{"compound": "(001)-oriented bcc Fe surface", "space_group": "Im3̄m", "system": "8.4-Å-thick slab", "method": "AM05", "net magnetization [Bohr magnetons per atom]": 2.6}
{"compound": "(100)-oriented LiMnPO₄ surface", "space_group": "I4̄", "system": "4.8-Å-thick slab", "method": "LDA", "net magnetization [Bohr magnetons per atom]": 0.7}
{"compound": "Ge₂Sc₂Se₅", "space_group": "P3̄m1", "method": "rev-vdW-DF2", "mean atomic volume [Å3/atom]": 23}
{"compound": "(001)-oriented Ag₂CO₃ surface", "space_group": "P2₁/m", "system": "5.0-Å-thick slab", "method": "HSE06@PBE", "electron affinity χ [eV]": 4.0}
{"compound": "(100)-oriented CoNiGeSi surface", "space_group": "P2₁", "system": "9.1-Å-thick slab", "method": "PBE", "DOS near EF (about ±0.2 eV) [states/eV per atom]": 0.546}
{"compound": "(112̄0)-oriented Ge₂SiC surface", "space_group": "P3m1", "system": "3.5-Å-thick slab", "method": "r2SCAN+rVV10", "remark": "doubtful: it includes the strain energy of another functional's geometry", "surface energy per unit area [J/m2]": 0.8}
{"compound": "YVRu2", "space_group": "P4/mmm", "method": "SevenNet-0 (machine-learned potential)", "compression modulus [GPa]": 170}
{"compound": "HfThSi₂O₈", "space_group": "I4̄m2", "method": "LAK", "mean atomic volume [Å3/atom]": 12}
{"compound": "(100)-oriented Ga₂AlP₃ surface", "space_group": "Imm2", "system": "7.7-Å-thick slab", "method": "RPBE+D3", "electron affinity χ [eV]": 4.1}
{"compound": "FeTi₂S₂Se₂", "space_group": "C2/m", "method": "r²SCAN", "mean atomic volume [Å3/atom]": 16}
{"compound": "GaAl3As4", "space_group": "Pm", "system": "neutral O interstitial, 32-atom cell, from the pure elements", "method": "r²SCAN", "remark": "doubtful: it includes the strain energy of another functional's geometry", "E_form [eV]": -1.8}
{"compound": "Sr₂Co₂O₅", "space_group": "P4/mmm", "system": "neutral V_Sr, 36-site supercell", "method": "SCAN", "net μ_spin per cell [μ_B]": 23.6, "largest single-site spin moment (m_max) [μ_B]": 2.489}
{"compound": "(010)-oriented W₃Ag surface", "space_group": "Cmmm", "system": "6.6-Å-thick slab", "method": "r2SCAN+rVV10", "vacuum work function [eV]": 4.9}
{"compound": "GaNbS₂Se₂", "space_group": "Pm", "system": "two-dimensional (2D) nanosheet, N = 2 layers", "method": "HSE03", "calculated lowest direct bandgap [eV]": 0.198}
{"compound": "2H-SnS₂", "system": "two-dimensional (2D) nanosheet, 1L", "expt.": "SnS2 (P-3m1): electron affinity 4.16 eV (single crystal, 300 K, slight surface contamination, possible band bending, XPS and IPES)", "method": "PBE0@PBE", "electron affinity χ [eV]": 4.6}
{"compound": "L12 Ni3Fe", "space_group": "Pm-3m", "system": "(111) surface, 8.1 Å film", "method": "PBE", "net magnetization [Bohr magnetons per atom]": 1.2}